Calculated properties

[r²SCAN] MnAl2Si [P63/mmc], (10-11) surface: surface energy = 1.5 J/m2
[r²SCAN] (001)-oriented Cu2Ni5Mo surface [I4/mmm], NM calculation: surface energy = 2.0 J/m2
[r²SCAN] (11-21)-oriented Co3Mn2Th surface [P6/mmm]: surface energy = 1.8 J/m2
[r2SCAN+rVV10] (310)-oriented Ga3AsTeSe2 surface [Cm]: surface energy = 0.6 J/m2
[r2SCAN+rVV10] (130)-oriented ZnCd2S3 surface [Imm2]: surface energy = 0.8 J/m2
[r²SCAN] (10-10)-oriented Ga2Co3Y surface [P6/mmm]: surface energy = 1.7 J/m2
[r²SCAN] (112)-oriented Al3Fe3Mn2 surface [Immm]: surface energy = 1.9 J/m2
[r²SCAN] (011)-oriented CuRu4Ta3 surface [Pmmm]: surface energy = 2.7 J/m2
[r²SCAN] orthorhombic La2CoO4 [Cmce], (001) surface: surface energy = 1.0 J/m2
[r²SCAN] BaAu3Cd2 [Pnma], (111) surface: surface energy = 0.7 J/m2
[r²SCAN] (21-30)-oriented Bi2MnSc6 surface [P-62m]: surface energy = 1.0 J/m2
[r²SCAN] (20-1)-oriented Pt6Si5 surface [P21/m]: surface energy = 1.7 J/m2
[r²SCAN] (001)-oriented Sn3Rb2O7 surface [Pnma]: surface energy = 0.7 J/m2
[r²SCAN] (10-1)-oriented WTi3 surface [P21/m]: surface energy = 1.9 J/m2
[r2SCAN+rVV10] GeP2Se6 [R3], (2-1-16) surface: surface energy = 0.3 J/m2
[r2SCAN+rVV10] (101)-oriented Sb2Se2S surface [Pnma]: surface energy = 0.3 J/m2
[r2SCAN+rVV10] (021)-oriented GaDy3S6 surface [Cmc21]: surface energy = 0.8 J/m2
[r2SCAN+rVV10] (012)-oriented BiTeBr surface [Pmmn]: surface energy = 0.2 J/m2
[r2SCAN+rVV10] (201)-oriented BiLi surface [P4/mmm]: surface energy = 0.5 J/m2
[r²SCAN] (100)-oriented Co4Fe5 surface [I4/mmm]: surface energy = 2.9 J/m2
[r²SCAN] MgHg2CdTe4 [I-42m], (001) surface: surface energy = 0.1 J/m2
[r²SCAN] (10-1)-oriented ordered In0.25Al0.75N surface [Cm]: surface energy = 1.9 J/m2
[r²SCAN] (100)-oriented Ca5Ge3O11 surface [P-1]: surface energy = 0.8 J/m2
[r²SCAN] (101)-oriented Al2Ag5Mg surface [Immm]: surface energy = 0.8 J/m2